Calculated properties

r2SCAN meta-GGA gives W at the coincidence boundary between Mo (110) and 3C-SiC (111) terminated by Si (substituting on the most compressed Mo site, one solute atom per 0.84 nm², matched at 6:5 surface cells, rotated by 19.5°, SiC strained by 2.3% and 0.2%) (remark: not checked against measurements; an idealized interface, with no sites tried inside the SiC) a segregation energy from a substitutional site in bulk Mo (negative if bound) of 0.04 eV.
r2SCAN+rVV10 gives HCl/a-HfO2 (coverage 10.0 nm⁻², clean starting surface) (lateral cell area of 1.20 nm²) (remark: a rebuilt layer, which a real surface needn't reach; one patch of a glass that a learned potential made) a mean Bader charge before the modification (surface Hf bonded to 1 Cl of the added atoms) of 2.67 e, a mean Bader charge after the modification (surface Hf bonded to 1 Cl of the added atoms) of 2.71 e, a mean length of the intact back bonds to O before the modification (surface Hf bonded to 1 Cl of the added atoms) of 2.136 Å and a mean length of the intact back bonds to O after the modification (surface Hf bonded to 1 Cl of the added atoms) of 2.142 Å.